{"formula": "H/Si(001)-(2×1), H-covered everywhere but the reaction site", "case": "reaction SiH3CH3(g) → SiH2CH3* + H* (dissociative adsorption) at the two atoms of one dimer (bare Si and bare Si), 2.36 nm² supercell", "xc": "transition-state theory on r2SCAN+rVV10", "remark": "this method missed its lab check on barriers", "log10 of the gas-surface reaction rate in s⁻¹ per free site at a reactant gas pressure of 1 Torr and 400 °C": 2.9, "log10 of the gas-surface reaction rate in s⁻¹ per free site at a reactant gas pressure of 1 Torr and 600 °C": 2.6, "log10 of the gas-surface reaction rate in s⁻¹ per free site at a reactant gas pressure of 1 Torr and 800 °C": 2.5, "log10 of the gas-surface reaction rate in s⁻¹ per free site at a reactant gas pressure of 1 Torr and 1000 °C": 2.4, "log10 k (s⁻¹) for barrier crossing from the adsorbed state, 400 °C": 10.3, "log10 k (s⁻¹) for barrier crossing from the adsorbed state, 600 °C": 10.7}